Task: estimate the PBE0-D3(BJ)//ωB97X-D3(BJ) result for the gas-phase dissociation Ru(CO)4(SMe2) → Ru(CO)3(SMe2) + CO (remark: not checked against measurements).
Answer: bond dissociation energy at 0 K 1.31 eV

Q: What does ωB97M-V//ωB97X-D3(BJ) give for the dissociation of ZrI4 into ZrI3 and I in the gas phase (remark: not checked against measurements)?
A: The bond dissociation energy at 0 K is 3.21 eV.

Task: estimate the PBE0-D3(BJ)//ωB97X-D3(BJ) result for the gas-phase dissociation SnMe3(NHMe) → SnMe2(NHMe) + CH3 (remark: not checked against measurements).
Answer: bond dissociation energy at 0 K 2.72 eV

Task: estimate the PBE0-D3(BJ)//ωB97X-D3(BJ) result for the dissociation of SbOCl3 into SbOCl2 and Cl in the gas phase (remark: not checked against measurements).
Answer: bond dissociation energy at 0 K 2.58 eV

Q: What does ωB97M-V//ωB97X-D3(BJ) give for the dissociation of SbOF3 into SbOF2 and F in the gas phase (remark: not checked against measurements; unsure, as CCSD(T) disagrees)?
A: The bond dissociation energy at 0 K is 3.54 eV.

Q: What does PBE0-D3(BJ)//ωB97X-D3(BJ) give for the gas-phase dissociation WF5(NEtMe) → WF4(NEtMe) + F (remark: not checked against measurements)?
A: The bond dissociation energy at 0 K is 4.40 eV.

Task: estimate the PBE0-D3(BJ)//ωB97X-D3(BJ) result for the gas-phase dissociation SbH2(NHMe) → SbH(NHMe) + H (remark: not checked against measurements).
Answer: bond dissociation energy at 0 K 2.59 eV

Task: estimate the PBE0-D3(BJ)//ωB97X-D3(BJ) result for the gas-phase dissociation Ni(EtCp)F → Ni(EtCp) + F (remark: not checked against measurements).
Answer: bond dissociation energy at 0 K 5.23 eV

Task: estimate the r²SCAN-D4//ωB97X-D3(BJ) result for the gas-phase dissociation GaMe2(SiH3) → GaMe(SiH3) + CH3 (remark: not checked against measurements).
Answer: bond dissociation energy at 0 K 2.89 eV

Task: estimate the B2GP-PLYP-D3(BJ)//ωB97X-D3(BJ) result for the gas-phase dissociation BH(NMe3) → BH + NMe3 (remark: not checked against measurements; a ground state's spin is unsure).
Answer: bond dissociation energy at 0 K 1.07 eV

Q: What does CCSD(T)//ωB97X-D3(BJ) give for the gas-phase dissociation FeCpH → FeCp + H (remark: not checked against measurements; a ground state's spin is unsure)?
A: The bond dissociation energy at 0 K is 3.13 eV.

Q: What does ωB97M-V//ωB97X-D3(BJ) give for the removal of CF2 from gaseous CHF2CF2 to leave CHF2 (parent molecule: 1,1,2,2-tetrafluoroethyl radical) (remark: not checked against measurements)?
A: The bond dissociation energy at 0 K is 2.26 eV.